When Mg-doped rocksalt GaN with 18.8% cation substitution and charge-compensating vacancies on 6.25% of the nitrogen sites (stress-free, one quasi-random Ga39Mg9N45 cell) is calculated with LDA (remark: the same calculation in r2SCAN+rVV10 missed its lab check), the energy difference from the wurtzite phase, E − E_wurtzite is 424.8 meV per formula unit.

When zirconium at the indium position in cubic Al3InAs4 (P-43m) (an ordered alloy) is calculated with DD-RSH-CAM (remark: less sure for a partly filled d or f shell; a lower state may be missing; this method missed its lab check), the (+/0) defect level above the top of the valence band is 1.45 eV and the donor ionization energy (+/0) is 0.80 eV.

We ran ωB97X-D3(BJ) on the vapor-phase conversion of Al(C2H5)3 and NH2 into Al(CH3CH)(C2H5)2 and NH3 by an abstraction mechanism and found that its length of the reacting C–H bond in the first reactant is 1.11 Å, its Mayer bond order (MBO) of the reactive C–H bond in the first reactant is 0.90, its net charge on the Al atom in reactant 1 by Hirshfeld partitioning is 0.57 e and its Hirshfeld atomic charge of the carbon at the reaction centre in the first reactant is -0.26 e.

We ran HSE06 on r2SCAN+rVV10 geometries on hexagonal 2H-MoTe2 (P63/mmc) with Te sites 2.08% occupied by Sb (5.4×10²⁰ dopants/cm³) (bulk layered crystal, periodic array of neutral dopants, at the undoped r2SCAN+rVV10 lattice, no spin-orbit coupling) (remark: this method missed its lab check) and found that its c-axis optical effective mass of the pure host with the Fermi level rigidly shifted to give the same hole density is 2.13 mₑ and its optical effective mass perpendicular to the c axis of the undoped host in the rigid-band approximation at the same hole concentration is 0.909 mₑ.

When the band of the C-C stretch of CH bonded to two C and Co (the lower in wavenumber of 2 such; one mode per cell) at the reacting site after the step CoCp(CO)2 → Co(C5H5)(CO)* + CO* on bare (0001)-oriented Ru (1.0 nm² cell) is calculated with rev-vdW-DF2 (remark: not checked against measurements; the product may have lower forms), the infrared intensity I⊥ (per cell, field perpendicular to the surface plane) is 0.4 km/mol.

When the reaction AlH3(N(CH3)3)* → AlH3* + N(CH3)3* on Al-terminated γ-TiAl(110) precovered with 17.5 Al per nm² (1.37 nm² cell) is calculated with harmonic transition-state theory on r2SCAN+rVV10//rev-vdW-DF2 (remark: the same calculation in rev-vdW-DF2 missed its lab check on clean surfaces' barriers; the slab's lower magnetic state isn't used; may be too fast, as any rise to the separated fragments isn't counted), the base-10 logarithm of the forward reaction rate constant in s⁻¹ at 200 °C is 2.9, the base-10 logarithm of the forward reaction rate constant in s⁻¹ at 300 °C is 4.8, the base-10 logarithm of the forward reaction rate constant in s⁻¹ at 400 °C is 6.1 and the common logarithm of the reaction probability per molecule striking the surface from the gas at 300 °C is -0.1.

When S on As's site next to interstitial H in zinc-blende GaAs (F-43m) (charge +1, spin 1/2, about C3v symmetry, nucleus: Ga with 1 H at 1.76 Å and 3 As at 2.42 Å, 3.36 Å from the atom with the most spin) is calculated with r2SCAN on HSE06 geometries (remark: this charge is never the stable one; the isotropic part lacks core polarization; in a test radical the isotropic part was over 25% off the all-electron value), the isotropic hyperfine parameter a(⁶⁹Ga) is 417 MHz and the anisotropic part (A∥ − a_iso)/2 of the ⁶⁹Ga hyperfine interaction is 88.1 MHz.

When the gas-phase protolysis Al(CH3)(NH2)Cl + NH3 → Al(NH2)2Cl + CH4 is calculated with transition-state theory with Eckart tunneling on r2SCAN-D4//ωB97X-D3(BJ) (remark: the same calculation in ωB97M-V missed its lab check on rates), the log₁₀[k∞(100 °C)/(cm³ molec⁻¹ s⁻¹)] is -15.5, the log₁₀[k∞(200 °C)/(cm³ molec⁻¹ s⁻¹)] is -15.1, the log₁₀[k∞(300 °C)/(cm³ molec⁻¹ s⁻¹)] is -14.7 and the log₁₀[k∞(400 °C)/(cm³ molec⁻¹ s⁻¹)] is -14.4.

We ran r2SCAN+rVV10 on a gain peak (mostly the B-O stretch of O bonded to B and Hf) in the infrared difference spectrum (after less before, reacting groups only, field normal to the surface, 20 cm-1 line width) of the step B-O-H* + Hf(NMe2)4 → B-O-Hf(NMe2)3* + HNMe2 (earlier: BCl3 binds at O-H and loses Cl as HCl, then H2O replaces the grafted group's Cl with OH, releasing HCl (twice)) on (101)-oriented alpha-cristobalite SiO2 with 4.9 Q3 Si-OH surface sites per nm² (1.6 nm² cell) (remark: such values missed their lab check in r2SCAN+rVV10; the product may have lower forms) and found that its harmonic wavenumber is 1375 1/cm.

We ran r2SCAN on RhAl (CsCl prototype), Σ5 (310)[001] symmetric tilt GB, Zn on Al site (substituting for Al 1.9 Å from the boundary plane, one solute atom per 0.84 nm²) (remark: not checked against measurements) and found that its bulk-to-segregation-site energy difference for the solute, substitutional in bulk RhAl as reference (negative = exothermic segregation) is 0.22 eV.

When the substitutional-interstitial Ag-O pair (Ag on the Mo site) in cubic Mo (Im-3m) (108-site supercell) is calculated with RPBE on rescaled r2SCAN geometries (remark: not checked against measurements; the interaction reaches far, so further shells and periodic images may matter; only an order of magnitude, with no vibrational entropy), the log₁₀ Keq for the pairing reaction X + Y ⇌ XY at 100 °C (dilute limit, concentrations normalized per host atom) is 8.7 and the log₁₀ Keq for the pairing reaction X + Y ⇌ XY at 400 °C (dilute limit, concentrations normalized per host atom) is 5.1.

We ran r2SCAN+rVV10 on a loss peak (mostly the O-H stretch of hydrogen-bonded OH bonded to two Al; the lower in wavenumber of 2 such) in the infrared difference spectrum (after less before, reacting groups only, field normal to the surface, 20 cm-1 line width) of the step O-H* + HfCl4 → O-HfCl3* + HCl on amorphous Al2O3 with 7.2 OH/nm² (1.1 nm² cell) (remark: not checked against measurements; one small patch, and a learned potential made the glass; other bonds also changed, which the equation doesn't show; the product may have lower forms) and found that its IR band strength lost per cell, taken as that of one line with the same peak amplitude is 51 km/mol.

When the transition state of the gas-phase oxygen transfer Ru(CH2CHCHCH2)(CO)2 + N2O → RuO(CH2CHCHCH2)(CO)2 + N2 (singlet path) is calculated with ωB97X-D3(BJ), the breaking N–O bond length is 1.59 Å, the Mayer bond order of the breaking N–O bond is 0.61, the length of the forming Ru–O bond is 2.00 Å and the Mayer bond order of the forming Ru-O bond is 0.68.

We ran RPBE at r2SCAN's lattice on aluminum at the titanium position next to nitrogen at the oxygen position in anatase (TiO2) (charge +4, C1 symmetry) (remark: the structure may be metastable in r2SCAN) and found that its mean separation of the defect's nitrogen atom from 2 neighbouring oxygen atoms is 1.276 Å and its mean separation of the defect's aluminum atom from 2 neighbouring oxygen atoms is 1.762 Å.

When an ordered monolayer of the alkyne C12H5F17 (R-C≡CH → RCC* + ½ H2, R = 1H,1H,2H,2H-perfluorodecyl) on bare Ni(111) (3.21 molecules per nm², 1 per cell) is calculated with r2SCAN+rVV10 on rev-vdW-DF2 geometries (remark: this kind of calculation missed its lab check; such changes were mostly too negative), the work-function modification Δϕ due to the coating is 0.11 eV.

When Ge on Y's site next to Si on Y's site in cubic Y2O3 (Ia-3) (charge 0, C1 symmetry, local vibrational mode: the 3rd highest of 4, mainly a stretch of O-Si) is calculated with r2SCAN (remark: its lab check passed, but had no case like this), the Δω_harm (²⁸Si→³⁰Si at defect Si) is -8.3 1/cm.

We ran r2SCAN on HSE06 geometries on hafnium at the indium position next to fluorine at an interstitial site in bixbyite In2O3 (Ia-3) (charge +1, spin 1/2, on the In site with 6 O at a mean 2.19 Å, about C1 symmetry, nucleus: In with 6 O at 2.11 to 2.34 Å, 2.34 Å from the atom with the most spin) (remark: a lower, rearranged state exists; the isotropic part lacks core polarization) and found that its isotropic hyperfine coupling constant a_iso for ¹¹⁵In is -40.2 MHz and its anisotropic ¹¹⁵In hyperfine interaction constant b (A∥ = a + 2b) is -1.31 MHz.

We ran r2SCAN on silicon at the gallium position next to a vacant phosphorus site in GaP (charge 0, atom: Si with 3 P at 2.32 to 2.35 Å, part of the defect) (remark: the vacancy's electrons may be shared out unevenly) and found that its Si Bader charge q (ground state) is 1.02 e.

We ran PBEsol on r2SCAN geometries on the recoil ejection of Si from the surface of Si(100)-(2×1) with F-saturated dimers (1 F on each dimer Si) (kick along the outward normal to the Si atom, which has 4 Si-Si bonds to the surface and lies 2.71 Å below the highest atom, 1.18 nm² cell at 0 K) (remark: the same calculation in r2SCAN missed its lab check on differences between elements' cohesive energies) and found that its ΔE for removal of neutral Si to infinity (all atoms frozen) is 9.06 eV.

When gaseous V(iPr)Cl3 (name: trichloro(isopropyl)vanadium) is calculated with binary-encounter-Bethe (BEB) theory on G0W0 levels//ωB97X-D3(BJ) (remark: not checked against measurements), the total electron-impact ionization cross section at 70 eV is 22.4 Å², the total electron-impact ionization cross section at 100 eV is 21.8 Å², the total electron-impact ionization cross section at 200 eV is 17.2 Å², the total electron-impact ionization cross section at 500 eV is 10.0 Å² and the total electron-impact ionization cross section at 1000 eV is 6.07 Å².

When a single Al adatom on Al(111) with Ni in a quarter of its top layer is calculated with r2SCAN+rVV10 (remark: not checked against measurements; the search for paths was incomplete; a lower route may have been missed; a lower site may have been missed; the adatom is metastable, as it's lower once it enters or rearranges the surface; it may sink or react before it hops; the adatom is partly embedded, or the surface buckles under it; the clean slab's structure differs between functionals; the added element's arrangement is assumed), the ΔE_hop, easy direction is 0.799 eV.

When the gas-phase dissociative ionization e⁻ + PhNMe2 → Ph⁺ + NMe2 + 2 e⁻ (parent molecule: N,N-dimethylaniline) is calculated with CCSD(T)//ωB97X-D3(BJ), the thermochemical reaction threshold ΔE(0 K) is 12.24 eV.

When an O atom (bonded to 3 In and 1 Zn; 3.97 Å from the defect) at interstitial H (charge -1; as H on metal; nearest metals Ga at 1.7 Å, In at 1.9 Å, Zn at 2.8 Å, Zn at 2.9 Å and Zn at 3.2 Å) in amorphous In-Ga-Zn-O (In:Ga:Zn = 1:1:2) is calculated with r2SCAN (remark: not checked against measurements; a learned potential made the glass; usually not the lowest form at this charge; without the cell's charged background, about 0.2 eV higher per unit of positive charge; with the core hole its sign may differ), the initial-state ΔBE(O 1s) vs. the O mean in the defect-free film is -0.17 eV and the initial-state O 1s core-level shift (CLS) from the same atom's binding energy in the pristine structure is -0.22 eV.

We ran B3LYP-D4/C-PCM on the intermediate in the aqueous cleavage of the Ga-O bond of Ga(OH)2(H2O)-OSi(OH)3 (a cluster model of a silicate of Ga) by F⁻ (3 further explicit waters, etchant at 1 mol/L, a path on which the metal first binds the new group; at this point: with the bond whole and a new group other than water on the metal) and found that its distance between the central Ga and the leaving O is 1.836 Å, its Ga-F bond length (entering group) is 1.832 Å and its entering group–reaction centre–leaving group bond angle is 107 deg.

When the reaction H(surface) + HBr(g) → Br(surface) + H2(g) on partially Br-substituted Ge(111):H (one H per top Ge atom, 0.8 H nm⁻² exchanged for Br) (1.25 nm² cell) is calculated with HSE06//r2SCAN+rVV10 (remark: r2SCAN+rVV10 missed its lab check on metals), the mean reaction energy between zero coverage and this coverage is -0.72 eV.

We ran r2SCAN-D4//ωB97X-D3(BJ) on an intermediate of the gas-phase addition Nb((CH3)3CN)(N(CH3)2)3 + BH3 → NbH(BH2NC(CH3)3)(N(CH3)2)3 (singlet, with both the old and the new bonds) (remark: not checked against measurements) and found that its ΔH_298 with respect to the isolated reactants is -171.7 kJ mol⁻¹.

When cubic AlCo (Pm-3m) (in biaxial tension in (100), equal strains in the plane, free along its normal) is calculated with r2SCAN (remark: run without spin, though a magnetic state lies lower at the highest stress; past the first instability in r2SCAN), the elastic strain energy per atom under a biaxial strain of 6% is 87.2 meV/atom, the elastic strain energy per atom under a biaxial strain of 8% is 149.0 meV/atom, the elastic strain energy per atom under a biaxial strain of 10% is 223.2 meV/atom, the elastic strain energy per atom under a biaxial strain of 12% is 307.9 meV/atom, the elastic strain energy per atom under a biaxial strain of 14% is 401.4 meV/atom and the elastic strain energy per atom under a biaxial strain of 16% is 502.2 meV/atom.

When Mg on Si's site in 3C-SiC (F-43m) (3C polytype, charge 0, spin 1, about C3v symmetry, nucleus: C with 4 Si at 1.88 to 1.89 Å, 2.92 Å from the atom with the most spin, mean of 6 alike) is calculated with DD-PBE0 on HSE06 geometries, the A_iso(¹³C) is 4.68 MHz, the axial component b of the carbon-13 hyperfine tensor (A∥ = a + 2b) is 2.74 MHz and the net spin within the atom's Voronoi cell is 0.049 electrons.

We ran r2SCAN+rVV10//rev-vdW-DF2 on the reaction NH3* + O* → NH2* + OH* on the Si/Ti-terminated Ti5Si3(0001) surface (remark: the same calculation in rev-vdW-DF2 missed its lab check; run without spin, with rev-vdW-DF2's change with spin added; the program warned about an electronic state; an adsorbed atom has sunk below the surface) and found that its ΔE‡ from the separately adsorbed reactants is 1.95 eV.

We ran DD-r2SCAN on a vacant aluminum site next to a vacant nitrogen site in AlN (net spin 1 μB at charge +1 and 0 μB at charge 0, in a metastable form at charge 0) and found that its offset ΔQ of the potential energy curve minima for charge states +1 and 0 is 1.23 amu^½ Å and its maximum displacement of any atom between the q = +1 and q = 0 geometries is 0.12 Å.

When chlorine at an interstitial site in alpha-CaF2 (in the growth that favours it most, with chemical potentials relative to the elements of -1.2 eV for Cl) is calculated with r2SCAN with HSE06 band edges (remark: a lower state may be missing; the guest may have taken a host atom's site; an unsure finite-size correction; not checked against measurements), the defect formation energy ΔHD,q (q = +3, EF = EV) is -0.07 eV.

When a C atom (in C2H6Al; bonded to 3 H and Al; one of 2 alike) of the adsorbed product of the step O-H* + AlMe3 → O-AlMe2* + CH4 on hydroxylated w-ZnO(10-10), 3.0 OH_t + 3.0 OH_b + 3.0 H2O per nm² (coverage 0.75 per nm²) is calculated with PBEsol ΔSCF on r2SCAN+rVV10 geometries (remark: not checked against measurements; the product may have lower forms), the C 1s BE shift from the vapor-phase AlMe3 value for C with bonds to 3 H and Al is -1.68 eV.